amorphous oxide with a metal composition of In:Ga:Zn = 2:3:1, O atom (bonded to 1 In and 2 Ga; 2.98 Å from the defect) at an O vacancy (charge +2; the missing O was bonded to 2 In and 2 Ga; nearest metals Ga at 2.2 Å, In at 2.4 Å, In at 2.5 Å, Ga at 3.0 Å and Ga at 3.3 Å)
functional: LAK on r2SCAN geometries
remark: such values missed their lab check; a learned potential made the glass
quadrupole coupling C_Q of ¹⁷O: 5.79 MHz

amorphous In-Ga-Zn oxide (In:Ga:Zn = 1:1:2), O atom (bonded to 1 Ga and 3 Zn at 1.94 to 2.13 Å), defect-free, quenched sample 8
functional: LAK on r2SCAN geometries
remark: such values missed their lab check; a learned potential made the glass
quadrupole coupling C_Q of ¹⁷O: -2.74 MHz

amorphous In-Ga oxide (In:Ga = 1:1), O atom (bonded to 2 In and 1 Ga; 3.10 Å from the defect) at an O vacancy (charge 0; the missing O was bonded to 3 In and 1 Ga; nearest metals Ga at 1.5 Å, In at 2.0 Å, In at 2.4 Å, In at 2.5 Å and Ga at 3.5 Å)
functional: r2SCAN meta-GGA
remark: such values missed their lab check; a learned potential made the glass
quadrupole coupling C_Q of ¹⁷O: 4.57 MHz
field-gradient asymmetry η: 0.28

indium zinc oxide (amorphous, 2 In per 1 Zn), O atom (bonded to 4 In; 2.93 Å from the defect) at an O vacancy (charge +2; the missing O was bonded to 1 In and 3 Zn; nearest metals Zn at 1.8 Å, Zn at 2.0 Å, In at 2.7 Å, Zn at 2.7 Å and In at 3.3 Å)
functional: LAK on r2SCAN geometries
remark: such values missed their lab check; a learned potential made the glass
quadrupole coupling C_Q of ¹⁷O: 1.78 MHz

gallium zinc oxide (amorphous, 1 Ga per 5 Zn), O atom (bonded to 1 Ga and 2 Zn; 3.63 Å from the defect) at interstitial H (charge -1; as a hydroxyl; nearest metals Zn at 2.3 Å, Zn at 2.3 Å, Ga at 2.4 Å, Zn at 2.4 Å and Zn at 2.6 Å)
functional: HSE06 on r2SCAN geometries
remark: such values missed their lab check; a learned potential made the glass; it may ionize in a larger cell; metals trap two of the electrons, and in HSE06 such forms are almost never as stable as charge +1
quadrupole coupling C_Q of ¹⁷O: 4.45 MHz

amorphous In-Ga-Zn oxide (In:Ga:Zn = 5:1:3), O atom (bonded to 2 In and 2 Zn at 2.01 to 2.18 Å), defect-free, quenched sample 5
functional: LAK on r2SCAN geometries
remark: such values missed their lab check; a learned potential made the glass
quadrupole coupling C_Q of ¹⁷O: 1.76 MHz

gallium zinc oxide (amorphous, 2 Ga per 1 Zn), O atom (bonded to 3 Ga; 3.77 Å from the defect) at interstitial H (charge -1; as a hydroxyl; nearest metals Ga at 2.4 Å, Zn at 2.7 Å, Ga at 2.7 Å, Ga at 3.0 Å and Zn at 3.1 Å)
functional: HSE06 on r2SCAN geometries
remark: such values missed their lab check; a learned potential made the glass; metals trap two of the electrons
quadrupole coupling C_Q of ¹⁷O: 3.85 MHz

amorphous In-Ga oxide (In:Ga = 1:2), O atom (bonded to 1 In and 3 Ga; 2.82 Å from the defect) at an O vacancy (charge 0; the missing O was bonded to 2 In and 2 Ga; nearest metals In at 1.8 Å, Ga at 2.1 Å, Ga at 2.1 Å, In at 2.6 Å and Ga at 3.3 Å)
functional: LAK on r2SCAN geometries
remark: such values missed their lab check; a learned potential made the glass
quadrupole coupling C_Q of ¹⁷O: -3.53 MHz

indium gallium oxide (amorphous, 1 In per 5 Ga), O atom (bonded to 3 Ga; 2.96 Å from the defect) at an O vacancy (charge 0; the missing O was bonded to 1 In and 2 Ga; nearest metals Ga at 1.3 Å, Ga at 1.4 Å, In at 2.6 Å, Ga at 3.3 Å and In at 3.7 Å)
functional: LAK on r2SCAN geometries
remark: such values missed their lab check; a learned potential made the glass
quadrupole coupling C_Q of ¹⁷O: 5.24 MHz

indium zinc oxide (amorphous, 1 In per 2 Zn), O atom (bonded to 1 In and 2 Zn; 3.42 Å from the defect) at an O vacancy holding two H (charge 0; as two H on metals; the missing O was bonded to 2 In and 2 Zn; nearest metals In at 2.1 Å, Zn at 2.2 Å, Zn at 2.4 Å, In at 2.8 Å and Zn at 3.0 Å)
functional: HSE06 on r2SCAN geometries
remark: such values missed their lab check; a learned potential made the glass; includes a lasting rearrangement of the glass
quadrupole coupling C_Q of ¹⁷O: 5.00 MHz

amorphous In-Ga-Zn oxide (In:Ga:Zn = 3:1:1), O atom (bonded to 3 In and 1 Zn at 1.97 to 2.22 Å), defect-free, quenched sample 8
functional: LAK on r2SCAN geometries
remark: such values missed their lab check; a learned potential made the glass
quadrupole coupling C_Q of ¹⁷O: 0.95 MHz

amorphous In-Zn oxide (In:Zn = 5:1), O atom (bonded to 4 In; 3.04 Å from the defect) at an O vacancy with one H 2.8 Å away (charge -1; as H on metal; the missing O was bonded to 2 In and 1 Zn; the metals nearest to the vacant site are In at 1.8 Å, Zn at 1.9 Å, In at 2.5 Å, Zn at 2.7 Å and In at 3.6 Å)
functional: r2SCAN meta-GGA
remark: such values missed their lab check; a learned potential made the glass; it may ionize in a larger cell; metals trap two of the electrons, and in HSE06 such forms are almost never as stable as charge +1
quadrupole coupling C_Q of ¹⁷O: 4.02 MHz
field-gradient asymmetry η: 0.58

gallium zinc oxide (amorphous, 1 Ga per 1 Zn), O atom (bonded to 1 Ga and 2 Zn at 1.85 to 1.93 Å), quenched, defect-free, sample ID 3
functional: LAK on r2SCAN geometries
remark: such values missed their lab check; a learned potential made the glass
quadrupole coupling C_Q of ¹⁷O: 4.56 MHz

amorphous Ga-Zn oxide (Ga:Zn = 5:1), O atom (bonded to 2 Ga and 1 Zn; 2.76 Å from the defect) at an O vacancy (charge +2; the missing O was bonded to 3 Ga and 1 Zn; nearest metals Zn at 2.3 Å, Ga at 2.4 Å, Ga at 2.5 Å, Ga at 2.6 Å and Ga at 3.2 Å)
functional: HSE06 on r2SCAN geometries
remark: such values missed their lab check; a learned potential made the glass; includes a lasting rearrangement of the glass
quadrupole coupling C_Q of ¹⁷O: 6.04 MHz

amorphous oxide with a metal composition of In:Ga:Zn = 1:4:1, O atom (bonded to 1 In, 1 Ga and 2 Zn; 3.74 Å from the defect) at interstitial H (charge +1; as a hydroxyl; nearest metals Ga at 2.3 Å, Ga at 2.6 Å, In at 2.7 Å, Zn at 3.0 Å and Ga at 3.2 Å)
functional: HSE06 on r2SCAN geometries
remark: such values missed their lab check; a learned potential made the glass
quadrupole coupling C_Q of ¹⁷O: -2.22 MHz

a-InGaZnO₄ (cooling rate 3 K/ps), O atom (bonded to 3 In and 1 Ga; 3.73 Å from the defect) at interstitial H (charge -1; as a hydroxyl; nearest metals Ga at 2.4 Å, Zn at 2.4 Å, In at 2.5 Å, In at 2.8 Å and Ga at 3.3 Å)
functional: r2SCAN meta-GGA
remark: such values missed their lab check; a learned potential made the glass; it may ionize in a larger cell; metals trap two of the electrons, and in HSE06 such forms are almost never as stable as charge +1; includes a lasting rearrangement of the glass
quadrupole coupling C_Q of ¹⁷O: -2.05 MHz
field-gradient asymmetry η: 0.84

amorphous oxide with a metal composition of In:Ga:Zn = 2:1:3, O atom (bonded to 2 In and 2 Zn; 3.29 Å from the defect) at an O vacancy (charge +2; the missing O was bonded to 2 In and 2 Zn; nearest metals Zn at 1.8 Å, In at 2.6 Å, Zn at 2.6 Å, In at 2.7 Å and In at 3.4 Å)
functional: r2SCAN meta-GGA
remark: such values missed their lab check; a learned potential made the glass; includes a lasting rearrangement of the glass
quadrupole coupling C_Q of ¹⁷O: -2.09 MHz
field-gradient asymmetry η: 0.85

amorphous oxide with a metal composition of In:Ga:Zn = 5:1:6, O atom (bonded to 1 In, 1 Ga and 2 Zn; 2.70 Å from the defect) at an O vacancy holding one H (charge +1; as H on metal; the missing O was bonded to 2 In and 2 Zn; nearest metals In at 1.8 Å, In at 2.1 Å, Zn at 2.4 Å, Zn at 2.7 Å and Zn at 2.9 Å)
functional: HSE06 on r2SCAN geometries
remark: such values missed their lab check; a learned potential made the glass; includes a lasting rearrangement of the glass
quadrupole coupling C_Q of ¹⁷O: -2.65 MHz

amorphous oxide with a metal composition of In:Ga:Zn = 4:2:3, O atom (bonded to 4 In; 2.61 Å from the defect) at an O vacancy holding one H (charge -1; as H on metal; the missing O was bonded to 2 In and 1 Ga; nearest metals In at 1.8 Å, In at 1.8 Å, Ga at 2.1 Å, In at 3.1 Å and Ga at 3.2 Å)
functional: r2SCAN meta-GGA
remark: such values missed their lab check; a learned potential made the glass; it may ionize in a larger cell; metals trap two of the electrons, and in HSE06 such forms are almost never as stable as charge +1
quadrupole coupling C_Q of ¹⁷O: 1.93 MHz
field-gradient asymmetry η: 0.48

amorphous oxide with a metal composition of In:Ga:Zn = 1:1:4, O atom (bonded to 2 In and 2 Zn at 2.05 to 2.16 Å), quenched, defect-free, sample ID 5
functional: LAK on r2SCAN geometries
remark: such values missed their lab check; a learned potential made the glass
quadrupole coupling C_Q of ¹⁷O: 2.47 MHz

amorphous In2O3, O atom (bonded to 3 In at 2.04 to 2.13 Å), defect-free, quenched sample 7
functional: LAK on r2SCAN geometries
remark: such values missed their lab check; a learned potential made the glass
quadrupole coupling C_Q of ¹⁷O: 4.79 MHz

amorphous oxide with a metal composition of In:Ga:Zn = 3:1:2, O atom (bonded to 3 In and 1 Ga; 3.08 Å from the defect) at an O vacancy holding two H (charge +2; as one H on metal and a hydroxyl; the missing O was bonded to 1 In and 2 Zn; nearest metals Zn at 1.9 Å, Zn at 2.0 Å, In at 2.1 Å, In at 3.3 Å and Ga at 3.4 Å)
functional: LAK on r2SCAN geometries
remark: such values missed their lab check; a learned potential made the glass
quadrupole coupling C_Q of ¹⁷O: 3.26 MHz

amorphous In-Ga-Zn oxide (In:Ga:Zn = 1:3:6), O atom (bonded to 1 In and 2 Zn; 3.82 Å from the defect) at an O vacancy (charge 0; the missing O was bonded to 4 Zn; nearest metals Zn at 1.6 Å, Zn at 1.8 Å, Zn at 1.8 Å, Zn at 2.9 Å and Zn at 3.1 Å)
functional: LAK on r2SCAN geometries
remark: such values missed their lab check; a learned potential made the glass
quadrupole coupling C_Q of ¹⁷O: 4.76 MHz

amorphous In-Ga oxide (In:Ga = 2:1), O atom (bonded to 1 In and 2 Ga; 2.08 Å from the defect) at an O vacancy (charge +2; the missing O was bonded to 2 In and 1 Ga; nearest metals Ga at 1.9 Å, In at 2.5 Å, In at 2.8 Å, In at 3.2 Å and In at 3.6 Å)
functional: r2SCAN meta-GGA
remark: such values missed their lab check; a learned potential made the glass; includes a lasting rearrangement of the glass
quadrupole coupling C_Q of ¹⁷O: 5.76 MHz
field-gradient asymmetry η: 0.51